BaCaGaRh [R3m] by r²SCAN+rVV10 -> number of electrons in occupied 5p states per Ba atom 6.0, occupied Ba 5p band centre relative to E_F -14.21 eV, number of electrons in occupied 4d states per Rh atom 8.7, occupied Rh 4d band centre relative to E_F -2.37 eV, number of electrons in occupied 4s states per Ga atom 1.5, occupied Ga 4s band centre relative to E_F -6.65 eV
K2PmDySe4 [P2/m] by r²SCAN+rVV10 -> number of electrons in occupied 3p states per K atom 6.0, VBM-referenced center of mass of the occupied K 3p partial DOS -13.10 eV, number of electrons in occupied 5d states per Pm atom 1.8, number of electrons in occupied 5d states per Dy atom 1.8, number of electrons in occupied 4p states per Se atom 4.9, VBM-referenced center of mass of the occupied Se 4p partial DOS -1.50 eV
CuMnPtS4 [Imma] by r2SCAN -> number of electrons in occupied 3d states per Cu atom 9.7, occupied Cu 3d band centre relative to E_F -2.56 eV, number of electrons in occupied 3d states per Mn atom 5.3, occupied Mn 3d band centre relative to E_F -3.63 eV, number of electrons in occupied 5d states per Pt atom 8.2, occupied Pt 5d band centre relative to E_F -4.81 eV
La2RuIrIn4 [Amm2] by r2SCAN -> number of electrons in occupied 5d states per Ir atom 8.1, occupied Ir 5d band centre relative to E_F -2.55 eV, number of electrons in occupied 5s states per In atom 1.0, occupied In 5s band centre relative to E_F -6.14 eV, number of electrons in occupied 5p states per In atom 2.0, occupied In 5p band centre relative to E_F -2.87 eV
Ba3(CN2)2 [Immm] by r2SCAN -> number of electrons in occupied 5p states per Ba atom 5.9, occupied Ba 5p band centre relative to E_F -14.72 eV, number of electrons in occupied 2p states per C atom 2.0, occupied C 2p band centre relative to E_F -7.86 eV, number of electrons in occupied 2p states per N atom 4.0, occupied N 2p band centre relative to E_F -6.13 eV
CaF6K2Ni [Fm-3m] by r²SCAN+U -> number of electrons in occupied 3p states per K atom 6.0, VBM-referenced center of mass of the occupied K 3p partial DOS -11.22 eV, number of electrons in occupied 3d states per Ni atom 8.1, VBM-referenced center of mass of the occupied Ni 3d partial DOS -1.32 eV, number of electrons in occupied 2p states per F atom 5.8, VBM-referenced center of mass of the occupied F 2p partial DOS -2.55 eV
C7H6S4 [P2_1/c] by r²SCAN+rVV10 -> number of electrons in occupied 2p states per C atom 3.1, number of electrons in occupied 1s states per H atom 0.7, VBM-referenced center of mass of the occupied H 1s partial DOS -5.50 eV, number of electrons in occupied 3p states per S atom 3.9, VBM-referenced center of mass of the occupied S 3p partial DOS -3.74 eV
MnIr3Zn2 [Cmmm] by r2SCAN -> number of electrons in occupied 3d states per Mn atom 5.5, occupied Mn 3d band centre relative to E_F -2.90 eV, number of electrons in occupied 5d states per Ir atom 8.3, occupied Ir 5d band centre relative to E_F -2.79 eV, number of electrons in occupied 3d states per Zn atom 10, occupied Zn 3d band centre relative to E_F -7.01 eV
CsFeAlF6 [Pnma] by r²SCAN+U -> number of electrons in occupied 2p states per F atom 5.7, VBM-referenced center of mass of the occupied F 2p partial DOS -5.38 eV
CsBiMgF6 [Imma] by r2SCAN -> number of electrons in occupied 5p states per Cs atom 6.0, VBM-referenced center of mass of the occupied Cs 5p partial DOS -5.90 eV, number of electrons in occupied 6s states per Bi atom 1.9, VBM-referenced center of mass of the occupied Bi 6s partial DOS -7.31 eV, number of electrons in occupied 6p states per Bi atom 0.9, VBM-referenced center of mass of the occupied Bi 6p partial DOS -4.11 eV
Sr2Cu(AsO4)2 [C2/m] by r²SCAN+U -> number of electrons in occupied 3d states per Cu atom 9.2, VBM-referenced center of mass of the occupied Cu 3d partial DOS -3.25 eV, number of electrons in occupied 4s states per As atom 0.5, VBM-referenced center of mass of the occupied As 4s partial DOS -8.14 eV, number of electrons in occupied 4p states per As atom 1.2, VBM-referenced center of mass of the occupied As 4p partial DOS -4.46 eV
La2SiC [P1] by r2SCAN -> number of electrons in occupied 5d states per La atom 2.0, occupied La 5d band centre relative to E_F -2.17 eV, number of electrons in occupied 4f states per La atom 0.2, occupied La 4f band centre relative to E_F -1.45 eV, number of electrons in occupied 3p states per Si atom 3.0, occupied Si 3p band centre relative to E_F -1.40 eV
C16H15FO4 [P-1] by r²SCAN+rVV10 -> number of electrons in occupied 2p states per C atom 2.7, VBM-referenced center of mass of the occupied C 2p partial DOS -4.69 eV, number of electrons in occupied 1s states per H atom 0.7, VBM-referenced center of mass of the occupied H 1s partial DOS -4.82 eV, number of electrons in occupied 2p states per O atom 4.5, VBM-referenced center of mass of the occupied O 2p partial DOS -3.84 eV
CaN8Na4U3 [R-3m] by r2SCAN -> number of electrons in occupied 6d states per U atom 2.1, VBM-referenced center of mass of the occupied U 6d partial DOS -2.83 eV, number of electrons in occupied 5f states per U atom 2.6, VBM-referenced center of mass of the occupied U 5f partial DOS -1.47 eV, number of electrons in occupied 2p states per N atom 3.9, VBM-referenced center of mass of the occupied N 2p partial DOS -1.93 eV
Rb2NaSbCl6 [P21/c] by r²SCAN+rVV10 -> number of electrons in occupied 4p states per Rb atom 6.0, VBM-referenced center of mass of the occupied Rb 4p partial DOS -9.44 eV, number of electrons in occupied 5s states per Sb atom 2.0, VBM-referenced center of mass of the occupied Sb 5s partial DOS -6.91 eV, number of electrons in occupied 5p states per Sb atom 1.9, number of electrons in occupied 3p states per Cl atom 5.6
Al2O9Pb2Si2 [Pbcn] by r2SCAN -> number of electrons in occupied 6s states per Pb atom 1.8, VBM-referenced center of mass of the occupied Pb 6s partial DOS -5.30 eV, number of electrons in occupied 6p states per Pb atom 0.9, VBM-referenced center of mass of the occupied Pb 6p partial DOS -2.94 eV, number of electrons in occupied 3p states per Al atom 0.7, VBM-referenced center of mass of the occupied Al 3p partial DOS -4.42 eV
Co13Ga3 [Amm2] by r2SCAN -> number of electrons in occupied 3d states per Co atom 7.8, occupied Co 3d band centre relative to E_F -2.67 eV, number of electrons in occupied 4s states per Ga atom 1.2, occupied Ga 4s band centre relative to E_F -7.88 eV, number of electrons in occupied 4p states per Ga atom 2.7, occupied Ga 4p band centre relative to E_F -4.49 eV
B2BaH14N2 [Pnc2] by r²SCAN+rVV10 -> number of electrons in occupied 1s states per H atom 0.8, VBM-referenced center of mass of the occupied H 1s partial DOS -3.07 eV
Cs3Rb2S6U [C2/m] by r²SCAN+rVV10 -> number of electrons in occupied 5p states per Cs atom 6.0, occupied Cs 5p band centre relative to E_F -7.95 eV, number of electrons in occupied 4p states per Rb atom 6.0, occupied Rb 4p band centre relative to E_F -9.93 eV, number of electrons in occupied 6d states per U atom 2.9, number of electrons in occupied 5f states per U atom 2.8
HfIrY [Pnma] by r2SCAN -> number of electrons in occupied 4d states per Y atom 2.0, occupied Y 4d band centre relative to E_F -2.17 eV, number of electrons in occupied 5d states per Hf atom 3.0, occupied Hf 5d band centre relative to E_F -2.29 eV, number of electrons in occupied 5d states per Ir atom 8.0, occupied Ir 5d band centre relative to E_F -3.03 eV
C10H8Cl4O6Pb [C2/c] by r²SCAN+rVV10 -> number of electrons in occupied 2p states per C atom 2.5, VBM-referenced center of mass of the occupied C 2p partial DOS -5.27 eV, number of electrons in occupied 2p states per O atom 4.7, VBM-referenced center of mass of the occupied O 2p partial DOS -3.38 eV, number of electrons in occupied 3p states per Cl atom 5.0, VBM-referenced center of mass of the occupied Cl 3p partial DOS -3.14 eV
AgGa6Y [P4/mmm] by r2SCAN -> number of electrons in occupied 4d states per Y atom 2.0, occupied Y 4d band centre relative to E_F -2.71 eV, number of electrons in occupied 4d states per Ag atom 9.6, occupied Ag 4d band centre relative to E_F -6.25 eV, number of electrons in occupied 4s states per Ga atom 1.1, occupied Ga 4s band centre relative to E_F -6.96 eV
ordered TiGa0.5Al2.5 [Pbam] by r2SCAN -> number of electrons in occupied 3p states per Al atom 2.2, occupied Al 3p band centre relative to E_F -4.41 eV
Cu2GeHgSTe3 [Cm] by r²SCAN+rVV10 -> number of electrons in occupied 3d states per Cu atom 9.8, occupied Cu 3d band centre relative to E_F -2.43 eV, number of electrons in occupied 5d states per Hg atom 10, occupied Hg 5d band centre relative to E_F -7.46 eV, number of electrons in occupied 4s states per Ge atom 1.4, occupied Ge 4s band centre relative to E_F -9.83 eV